compound  space group  system  method  remark  result
Bi2Lu3P  P-3m1  fixed Y3PBi2 cell  MS0  -  DOS near E_F (about ±0.2 eV) 0.195 states/eV per atom
Ca2SiTe4  Imma  Imma configuration, 46% heteroatomic pairs  r2SCAN-L  doubtful: it includes the strain energy of another functional's geometry  formation enthalpy -0.72 eV/atom
N5SiZr4  R-3m  at 4 gigapascals  optPBE-vdW  -  DOS near E_F (about ±0.2 eV) 0.360 states/eV per atom
Sb2Se2Te  R3m  -  rVV10  -  G_VRH 22.07 GPa; Hill-averaged Young's modulus 55.46 GPa; elastic constant C11 81.89 GPa; elastic constant C12 22.86 GPa; elastic constant C13 24.87 GPa
Al3La3RhSn2  P-62m  -  PBEsol+DMFT  -  max. long-lived d moment (PM state) 0.033 μ_B; highest instantaneous on-site magnetic moment of the d electrons 1.206 μ_B; quasiparticle mass enhancement factor m*/m_b 1.014
boron nitride  P-6m2  +1% uniaxial strain parallel to [1-100]  GFN1-xTB (tight binding)  doubtful  hole eff. mass (directional harmonic avg.) 1.869 m₀
As2P3TeY6  C2/m  -  DFT-r2SCAN  -  lowest optical phonon frequency at Γ (imaginary shown as negative) 77.33 cm-1
SnU  R-3m  +2.4% uniaxial strain parallel to [0001]  SOGGA  doubtful  elastic strain energy 7.737 meV per atom